First-principles data

With HSE06-D3(BJ)//r2SCAN+rVV10, we obtain for the reaction O-InMe2* + H2O → O-InMe(OH)* + CH4 (co-reactant's ligand exchange; following O-H* + InMe3 → O-InMe2* + CH4; the grafted In is bonded to one O and one OH of the surface) on hydroxylated monoclinic HfO2 (-111) with terminal and bridging OH densities of 2.3 and 2.3 nm⁻² respectively (1.31 nm² cell) a lowest unoccupied level of the slab (after the step, with any gaseous product gone, relative to vacuum) of -1.34 eV.